Simulation summary

Al1 P1 S2 Te2 in P1 / PET-OMAD-S (machine-learned potential) / G_VRH: 10.78 GPa / aggregate Young's modulus Y (VRH): 27.30 GPa / highest Γ-point phonon frequency of the simulation cell: 487.6 cm^-1 / Poisson's ratio (Voigt–Reuss–Hill average): 0.266 / longitudinal wave speed cL in a polycrystal: 2.977 km s⁻¹ / vt (polycrystal): 1.680 km s⁻¹
Ca2EuZn2Ga in I4/mmm / PET-OMat-S (machine-learned potential) / G_VRH: 22.91 GPa / aggregate Young's modulus Y (VRH): 56.05 GPa / highest Γ-point phonon frequency of the simulation cell: 179.7 cm^-1 / enthalpy of mixing ΔH_mix from the P4/mmm end members Ca₃Zn₂Ga and Eu₃Zn₂Ga: -2.045 meV atom⁻¹ / Poisson's ratio (Voigt–Reuss–Hill average): 0.223 / longitudinal wave speed cL in a polycrystal: 3.698 km s⁻¹
Pb3HgSeTe3 in Amm2 / PET-MAD-S 1.6 (machine-learned potential) / G_VRH: 11.85 GPa / aggregate Young's modulus Y (VRH): 30.49 GPa / Poisson's ratio (Voigt–Reuss–Hill average): 0.286 / longitudinal wave speed cL in a polycrystal: 2.260 km s⁻¹ / vt (polycrystal): 1.237 km s⁻¹ / Debye characteristic temperature from elastic data: 126.3 K
Cs3RbCa4As2Sb2 in I4mm / GGA-PBEsol / G_VRH: 10.20 GPa / aggregate Young's modulus Y (VRH): 26.17 GPa / highest Γ-point phonon frequency of the simulation cell: 232.7 cm^-1 / enthalpy of mixing ΔH_mix from the P4mm end members Cs₂Ca₂AsSb and Rb₂Ca₂AsSb: 1.355 meV atom⁻¹ / Poisson's ratio (Voigt–Reuss–Hill average): 0.283 / longitudinal wave speed cL in a polycrystal: 2.995 km s⁻¹